zinc oxide, Sb(Zn) defect, 1 × 10²⁰ cm⁻³ defects in the +2 charge state, 1 unpaired electron each, excluding scattering by free carriers; HSE06 (partly with r²SCAN force constants) + T-matrix and Boltzmann transport (remark: the same calculation in r2SCAN missed its lab check on dopants that give free carriers; leaves out scattering by the defect's spin or reorientation); average phonon-defect relaxation rate 1/τ at 1.5 THz, mass mismatch only 0.90 ns⁻¹; average phonon-defect relaxation rate 1/τ at 2 THz, mass mismatch only 4.5 ns⁻¹; average phonon-defect relaxation rate 1/τ at 3 THz, mass mismatch only 31 ns⁻¹; average phonon-defect relaxation rate 1/τ at 4 THz, mass mismatch only 20 ns⁻¹
indium gallium zinc oxide [#160], Si(Ga) defect, ordered approximant, net defect charge +1 e, 1×10²⁶ defects/m³, e-ph scattering omitted; HSE06 (partly with r²SCAN force constants) + T-matrix and Boltzmann transport (remark: the same calculation in r2SCAN missed its lab check on dopants that give free carriers; the real, disordered material conducts heat much less well); average phonon-defect relaxation rate 1/τ at 1.5 THz, mass mismatch only 0.17 ns⁻¹; average phonon-defect relaxation rate 1/τ at 4 THz, mass mismatch only 2.4 ns⁻¹